DFT results

1. monoclinic HfO2 (space group P21/c), substitutional Os on the Hf site, net magnetization 1 μB (q = -3), 0 μB (q = -4), metastable geometry for q = -3: HISS (remark: one charge is never the lowest (negative U); the host also self-traps holes; such values missed their lab check) Eem^vert (h⁺ capture, initial q = -4) 4.08 eV, vertical excitation energy from the VBM to the defect level, initial charge state -3 6.13 eV